DFT results

Task: estimate the DFT (LDA) result for ZnSe (remark: doubtful).
Answer: mean electronic relative permittivity 7.507 and long-wavelength refractive index (mean over directions) 2.740
Measurements on it find an electronic permittivity of 5.7 and a refractive index of 2.4 (infrared).

Q: What does DFT-PBEsol give for In4AlP5 [R3m] (remark: doubtful)?
A: The mean electronic relative permittivity is 10.70 and the long-wavelength refractive index (mean over directions) is 3.271.

Q: What does DFT-PBEsol give for YInHf2O7 [C2]?
A: The mean electronic relative permittivity is 3.813 and the long-wavelength refractive index (mean over directions) is 1.953.

Task: estimate the DFT-PBEsol result for InGaO3 [R3c].
Answer: mean electronic relative permittivity 4.783 and long-wavelength refractive index (mean over directions) 2.187

Task: estimate the DFT-PBEsol result for TiSi2O6 [C222].
Answer: mean electronic relative permittivity 2.766 and long-wavelength refractive index (mean over directions) 1.663

Task: estimate the DFT-PBEsol result for ScInAlGaO6 [R3].
Answer: mean electronic relative permittivity 4.407, long-wavelength refractive index (mean over directions) 2.099 and birefringence (extraordinary less ordinary index) -0.077

Q: What does DFT (LDA) give for Sr2ZrTiO6 [Fm-3m]?
A: The mean electronic relative permittivity is 5.342, the long-wavelength refractive index (mean over directions) is 2.311 and the birefringence (extraordinary less ordinary index) is 0.000.

Task: estimate the DFT-PBE result for MgO.
Answer: mean electronic relative permittivity 3.164, long-wavelength refractive index (mean over directions) 1.779 and birefringence (extraordinary less ordinary index) 0.000
In the lab, it shows an electronic permittivity of 2.95 (square of refractive index) and a refractive index of 1.735 (periclase, at 589 nm).

Task: estimate the DFT-PBEsol result for RbKSn2O3 [R-3m] (remark: doubtful).
Answer: mean electronic relative permittivity 5.422 and long-wavelength refractive index (mean over directions) 2.329

Task: estimate the DFT-PBE result for Ga2Al4SbPAs4 [C222] (remark: doubtful).
Answer: mean electronic relative permittivity 11.38 and long-wavelength refractive index (mean over directions) 3.373

Task: estimate the DFT-PBEsol result for Cs4BrCl3 [Im-3m].
Answer: mean electronic relative permittivity 3.028, long-wavelength refractive index (mean over directions) 1.740 and birefringence (extraordinary less ordinary index) 0.000

Q: What does DFT-PBE give for K2TaNbO6 [Fm-3m]?
A: The mean electronic relative permittivity is 5.966, the long-wavelength refractive index (mean over directions) is 2.442 and the birefringence (extraordinary less ordinary index) is 0.000.
Experimentally, KTa0.5Nb0.5O3 (alloy) has a refractive index of 2.275 (film, at 488 nm).

Task: estimate the DFT (r2SCAN) result for MgCdCaO3 [C2/m].
Answer: mean electronic relative permittivity 3.573 and long-wavelength refractive index (mean over directions) 1.890

Q: What does DFT (LDA) give for Ba2TiSnO6 [Fm-3m]?
A: The mean electronic relative permittivity is 5.274.

Q: What does DFT-PBE give for GeSnO4 [Cmmm] (remark: doubtful)?
A: The mean electronic relative permittivity is 4.884 and the long-wavelength refractive index (mean over directions) is 2.210.

Q: What does DFT-PBE give for Sc2AlN3 [C2/m] (remark: doubtful)?
A: The mean electronic relative permittivity is 9.178 and the long-wavelength refractive index (mean over directions) is 3.030.

Q: What does DFT (LDA) give for Sr2TiSnO6 [Fm-3m]?
A: The mean electronic relative permittivity is 4.884.

Q: What does DFT (LDA) give for cubic perovskite SrTiO3?
A: The mean electronic relative permittivity is 6.369, the long-wavelength refractive index (mean over directions) is 2.524 and the birefringence (extraordinary less ordinary index) is 0.000.
As measured, it has an electronic permittivity of 5.2 (perovskite) and a refractive index of 2.41 (visible light). As measured, SrTiO3 (phase not stated) has a size of the birefringence of 0.0024 (single crystal, fully 18O-substituted, approximate low-temperature maximum, under 1.40 kV/cm along [110], rotating analyzer).

Q: What does DFT-PBE give for LiNCO [Cm]?
A: The mean electronic relative permittivity is 2.485 and the long-wavelength refractive index (mean over directions) is 1.576.

Task: estimate the DFT-PBEsol result for Al6SbAs5 [P31m].
Answer: mean electronic relative permittivity 10.05

Q: What does DFT-PBEsol give for BaSrCl4 [P4/mmm]?
A: The mean electronic relative permittivity is 3.037, the long-wavelength refractive index (mean over directions) is 1.743 and the birefringence (extraordinary less ordinary index) is 0.005.

Q: What does DFT-PBE give for SnHfGeSiO8 [Pmmm] (remark: doubtful)?
A: The mean electronic relative permittivity is 4.550 and the long-wavelength refractive index (mean over directions) is 2.133.

Task: estimate the DFT (r2SCAN) result for MgPb2Br6 [P-31m].
Answer: mean electronic relative permittivity 4.396 and long-wavelength refractive index (mean over directions) 2.097

Task: estimate the DFT-PBEsol result for Y2TaNbO8 [C2].
Answer: mean electronic relative permittivity 4.817 and long-wavelength refractive index (mean over directions) 2.195